HISS gives a Si dangling bond (backed by two Si and one Ge, a centre of the Pb family) with added NH2 near the interface of SiO2 on Si0.75Ge0.25(001) coherently strained to Si (depth in Si0.75Ge0.25 = 0.9 Å, relative to interface 1) (remark: one site in one model; the site was built around H, so may be tight; a lower structure may be missing; not checked against measurements) a passivation reaction energy (negative if exothermic) exchanging atoms with N2 molecules and H2 molecules at a Fermi level at mid-gap of Si0.75Ge0.25 of -2.45 eV and a ΔE_pass for NH3 → 1/2 H2 passivation (exothermic < 0), EF at midgap of Si0.75Ge0.25 of -1.22 eV.

DFT (r2SCAN) predicts that an O-vacancy defect with NH added, near the a-HfO2/a-In2O3 heterointerface (a-HfO2 side of interface 1, d = 0.0 Å) (remark: one site in one model; a lower state of another sort isn't counted; a lower structure may be missing; the passivant doesn't stay bonded at the defect; the defect moves or rebonds away from this site; its depth differs with its charge; not checked against measurements) has an energy of the passivating reaction with atom exchange against N2 and H2 molecules (negative when exothermic), Fermi level mid-gap in amorphous In2O3 of 0.18 eV and a ΔE for passivation by NH3 with H2 released, negative if exothermic, EF at mid-gap of a-In2O3 of 1.17 eV.